Calculated properties

With HSE06, we obtain for the vacancy–beryllium complex (v$_{\mathrm{C}}$–Be$_{\mathrm{C}}$) in diamond (carbon) (charge -2, spin 1, about C3v symmetry, nucleus: C with 3 C at 1.51 to 1.53 Å and 1 Be at 1.73 Å, 2.96 Å from the atom with the most spin, mean of 3 alike) a ¹³C isotropic hyperfine parameter a$_{iso}$ of 16.5 MHz, an anisotropic ¹³C HFC A$_{aniso}$ (A∥ = A$_{iso}$ + 2A_aniso) of 3.22 MHz, a spin density integrated over the atom's Voronoi cell of 0.051 electrons, a s-orbital spin population in the atom's PAW sphere of 0.005 electrons and a l = 1 component of the spin population in the atom's PAW sphere of 0.034 electrons.